DFT results

cubic W3Ag (Fm-3m)
functional: DFT-PBEsol
minimum optical phonon frequency ω_min at the Γ point (imaginary modes negative): 93.05 1/cm

Mo3Pt5 (Cmmm)
functional: MEAM (force field)
remark: doubtful: it relaxed to a cell whose proportions differ from the given one's by over 8%
minimum optical phonon frequency ω_min at the Γ point (imaginary modes negative): 80.79 1/cm

trigonal HgZnSSe (P3m1), -4.5% (10-10) biaxial strain, out-of-plane dimension fixed
functional: MACE-MPA-0+D3(BJ) (machine-learned potential)
minimum optical phonon frequency ω_min at the Γ point (imaginary modes negative): 20.32 1/cm

monoclinic Ga2Cu2S3Te (C2)
functional: DFT-r2SCAN
minimum optical phonon frequency ω_min at the Γ point (imaginary modes negative): 73.68 1/cm